DFT results

When Hf₃GeO₈ (Cmmm) is calculated with SevenNet-0 (machine-learned potential), the volume is 10.6 Å³/atom.